Calculated properties

6H-perovskite Ba3YIr2O9
functional: DFT-r2SCAN
square root of the per-axis mean-square displacement (MSD) of Ba at 298 K: 0.094 Å
square root of the per-axis mean-square displacement (MSD) of Y at 298 K: 0.062 Å
square root of the per-axis mean-square displacement (MSD) of Ir at 298 K: 0.057 Å
square root of the per-axis mean-square displacement (MSD) of O at 298 K: 0.095 Å